Computed values

Crystal	Space group	Case	Theory	Remark	Result
VMo2TaS8	Pmm2	indium-on-molybdenum substitution (site 2 of 2), 1-in-4 replacement	r2SCAN+rVV10	-	substitution energy 4.03 eV
AlPSiS	P3m1	freestanding sheet, 1L	r2SCAN+D3(BJ)	doubtful	ionization energy 6.49 eV
Hf2NbAl	Cmcm	(0 1 0)-oriented surface, 14.8 Å thick film	HSE06 hybrid DFT	-	electron work function 3.80 eV
Cs2TeCl4Br2	I4/mmm	-	r2SCAN+D4	-	V/N 33.6 Å3/atom
Eu2GeAs2	Cmc2_1	-	DFT (PBEsol)	-	E_form -0.92 eV atom⁻¹
ReFe	Pmma	-	r2SCAN meta-GGA	-	calculated band gap Eg 0.00 eV
ordered CaGa1.5Al0.5	Cm	(0 1 0)-oriented surface, 6.7 Å thick film	DFT (PBEsol)	-	specific surface energy 0.99 J/m²
La4Ni3Sb8	P-4m2	neutral lanthanum vacancy defect (13-fold site), 30 atoms per supercell	r2SCAN+rVV10	-	near-Fermi-level density of states (DOS, window half-width ≈ 0.4 eV) 0.559 states/eV per atom
Pd3AuBi6Sb2	R-3	-	r2SCAN meta-GGA	-	near-Fermi-level density of states (DOS, window half-width ≈ 0.4 eV) 0.418 states/eV per atom
Hf2RuSi2	C2/m	neutral ruthenium vacancy defect, relative to the pure elements, supercell of 30 atoms	SOGGA	doubtful: it includes the strain energy of another functional's geometry	formation energy E_f 2.47 eV
BaH2Cu3V2O10	C2/m	-	r2SCAN meta-GGA	not the ground state	calculated maximum gap around the Fermi energy 0.893 eV; calculated energy separation between the highest filled and lowest empty states 0.624 eV
MnPt4PdAs	P4/mmm	neutral native palladium interstitial, relative to the pure elements, supercell of 28 atoms	r2SCAN-L	doubtful: it includes the strain energy of another functional's geometry	formation energy E_f 1.88 eV
V3Cu2	I4/mmm	(0 0 1)-oriented surface, 20.6 Å thick film	DFT (PBEsol)	-	specific surface energy 2.34 J/m²
BaSrAg2Sb2	P-3m1	Sn substituting for Sb, 1 in 8	r2SCAN meta-GGA	-	a-axis length 4.803 Å; cell length c 9.101 Å; mean distance between the dopant and its 3 nearest neighbours 2.744 Å; atomic volume change ΔΩ/Ω0 0.517 %
Fe5Sn7	I4mm	-	DFT-LDA	-	near-Fermi-level density of states (DOS, window half-width ≈ 0.4 eV) 0.760 states/eV per atom; spin polarization near the Fermi level -28.92 %; maximum site-projected spin moment 2.368 μB
CdZnGeO4	Cm	nitrogen-on-oxygen substitution (site 4 of 8), doped with 4.17% nitrogen	r2SCAN meta-GGA	-	a-axis length 17.02 Å; b-axis lattice constant 3.205 Å; cell length c 6.091 Å; mean distance between the dopant and its 4 nearest neighbours 2.015 Å; atomic volume change ΔΩ/Ω0 0.161 %
SrYPt2P2	P-3m1	-	r2SCAN meta-GGA	-	a-axis length 4.116 Å; cell length c 8.376 Å
TaRh4Al5	P4/mmm	-	MACE-MPA-0 (machine-learned potential)	-	V/N 14.1 Å3/atom
Pt3O4	Pm-3n	-	DFT (PBEsol)	-	near-Fermi-level density of states (DOS, window half-width ≈ 0.4 eV) 0.670 states/eV per atom
Mo4Pd7Pt	C2	-	r2SCAN meta-GGA	-	E_form -0.13 eV atom⁻¹
In6AsSb5	P1	cadmium-on-indium substitution (site 3 of 6), 1-in-18 replacement	DFT (PBEsol)	doubtful	substitution energy 0.44 eV
perovskite-type CdGeO3	-	silicon-on-germanium substitution, 1-in-8 replacement	DFT (PBEsol)	-	substitution energy -2.55 eV
Ta2VO6	C2/m	(0 1 0)-oriented surface, 3.7 Å thick film	r2SCAN meta-GGA	-	specific surface energy 1.00 J/m²
Ta2V3Ni	R-3m	neutral tantalum vacancy defect, relative to the pure elements, supercell of 24 atoms	HSE06 hybrid DFT	doubtful: it includes the strain energy of another functional's geometry	formation energy E_f 4.53 eV